DFT results

We ran r2SCAN+rVV10 on polar o-Hf0.5Zr0.5O2 with 12.5% of the cations replaced by Dy and 3.12% of the O sites left vacant as compensation (fully relaxed Hf14Zr14Dy4O62 supercell, one special quasi-random structure) and found that its mean Born effective charge of Dy is 3.97 e, its mean Born effective charge of Hf is 5.17 e, its mean Born effective charge of Zr is 5.28 e and its mean Born effective charge of O is -2.61 e. We ran r2SCAN+rVV10 on Dy-doped tetragonal (P42/nmc) ZrO2 with Dy on 18.8% of cation sites and compensating vacancies on 4.69% of O sites (fully relaxed Zr26Dy6O61 supercell, one special quasi-random structure) (remark: nearer to cubic than to tetragonal) and found that its mean Born effective charge of Dy is 4.00 e, its mean Born effective charge of Zr is 5.36 e and its mean Born effective charge of O is -2.68 e.